Calculated properties

Task: estimate the r2SCAN-D4/SMD//B3LYP-D4 result for the aqueous H2O2/F⁻ oxidation of the Si-C bond in Si(OSiH3)2(OH)-CH3 (a SiCOH low-k cluster model) (stepwise oxidation mechanism, with 3 additional explicit waters, etchant as a preformed complex at 1 M) (remark: this method missed its lab check; the change with temperature is unreliable).
Answer: log10 of the pseudo-first-order Eyring rate constant per bond in s⁻¹ at 80 °C and 1 mol/L preassociated etchant -4.8